YFeF$_6$ in Fm-3m, no. 225
functional: N12
remark: doubtful: it includes the strain energy of another functional's geometry
E$_{form}$: -3.1 eV atom⁻¹

Ba$_6$Mg$_2$In in Fmmm, no. 69
functional: PBEsol
E$_{form}$: -0.1 eV atom⁻¹

Hf$_2$Mo$_2$C$_3$Si in P3m1, no. 156
functional: LAK
remark: doubtful: it includes the strain energy of another functional's geometry
E$_{form}$: -0.5 eV atom⁻¹

Ba3SrO8 in Immm
functional: PBEsol
E$_{form}$: -2.0 eV atom⁻¹

CuCd2GaTe4 in I-42m
functional: HSE06
E$_{form}$: -0.5 eV atom⁻¹

AuAsO4 in C2/c
functional: N12
remark: doubtful: it relaxed to a cell whose proportions differ from the given one's by over 8%
E$_{form}$: -0.7 eV atom⁻¹

Cs2TlAs in P21/m
functional: PBEsol
E$_{form}$: -0.3 eV atom⁻¹

Ni$_3$Sn$_4$ in R-3m, no. 166
functional: LDA
remark: doubtful: it includes the strain energy of another functional's geometry
E$_{form}$: -0.1 eV atom⁻¹
observed: Ni3Sn4 (phase not stated): formation enthalpy = -168 kJ/mol (298 K, nominal composition Ni0.42Sn0.58, tin solution calorimetry)

Ag$_3$Au$_5$Sn$_8$ in C2/m, no. 12
functional: r2SCAN
E$_{form}$: -0.1 eV atom⁻¹

MgZnAg4Si2S8 in Amm2
functional: PBEsol
E$_{form}$: -0.6 eV atom⁻¹

Sr$_2$SbNO$_3$ in Cmcm, no. 63
functional: SCAN
remark: doubtful: it includes the strain energy of another functional's geometry
E$_{form}$: -2.0 eV atom⁻¹

GaB4As4Sb in I-4
functional: PET-OMAD-S (machine-learned potential)
E$_{form}$: 0.1 eV atom⁻¹

Ca$_5$Pd$_4$Ag in P4/mmm, no. 123
functional: r2SCAN
E$_{form}$: -0.6 eV atom⁻¹

ordered HgSe$_{0.4}$Te$_{0.6}$ in Imm2, no. 44
functional: PBEsol
E$_{form}$: -0.2 eV atom⁻¹

TlCuBiCl6 in C2
functional: PBEsol
E$_{form}$: -0.9 eV atom⁻¹

ordered Mg$_{1.5}$Zn$_{1.5}$Ga in Cmcm, no. 63
functional: r2SCAN
E$_{form}$: -0.1 eV atom⁻¹

Zr$_2$RhCo in Cmcm, no. 63
functional: r2SCAN
E$_{form}$: -0.5 eV atom⁻¹

Li$_2$CdSiTe$_4$ in I-42m, no. 121
functional: PBEsol
E$_{form}$: -0.5 eV atom⁻¹

RhIn$_3$ in Pnma, no. 62
functional: optPBE-vdW
E$_{form}$: -0.2 eV atom⁻¹

Y$_6$AuSe$_5$ in C2/m, no. 12
functional: HSE06
remark: doubtful: it includes the strain energy of another functional's geometry
E$_{form}$: -1.8 eV atom⁻¹

VSnPtS6 in Cm
functional: r2SCAN+D3(BJ)
remark: doubtful: it includes the strain energy of another functional's geometry
E$_{form}$: -0.6 eV atom⁻¹

SrLaCuS$_3$ in Cmcm, no. 63
functional: WC
remark: doubtful: it includes the strain energy of another functional's geometry
E$_{form}$: -1.8 eV atom⁻¹

CoNbGe$_2$ in P4/nmm, no. 129
functional: r2SCAN
E$_{form}$: -0.3 eV atom⁻¹

YNi$_2$Al$_2$ in I4/mmm, no. 139
functional: PET-OMat-S (machine-learned potential)
E$_{form}$: -0.6 eV atom⁻¹

TiNb$_2$Si$_5$Ge in C2, no. 5
functional: r2SCAN+SOC
E$_{form}$: -0.5 eV atom⁻¹

Y$_2$ZrSb$_3$ in I4/mmm, no. 139
functional: r2SCAN
E$_{form}$: -1.2 eV atom⁻¹

RbCaF$_3$ in P4/mbm, no. 127
functional: HSE06
E$_{form}$: -3.6 eV atom⁻¹

ordered Ta$_{0.5}$Nb$_{0.5}$Au in Cmm2, no. 35
functional: MS-B86bl
remark: doubtful: it includes the strain energy of another functional's geometry
E$_{form}$: -0.2 eV atom⁻¹

Ti$_6$Ir$_7$Al$_{16}$ in Fm-3m, no. 225
functional: r2SCAN
E$_{form}$: -0.9 eV atom⁻¹

TaNbW2 in Fm-3m
functional: HSE06
remark: doubtful: it includes the strain energy of another functional's geometry
E$_{form}$: -0.1 eV atom⁻¹

Zr$_3$InC in Pm-3m, no. 221
functional: r2SCAN+SOC
E$_{form}$: -0.7 eV atom⁻¹

In2ZrCl6 in C2/m
functional: r2SCAN
remark: doubtful: it includes the strain energy of another functional's geometry
E$_{form}$: -1.6 eV atom⁻¹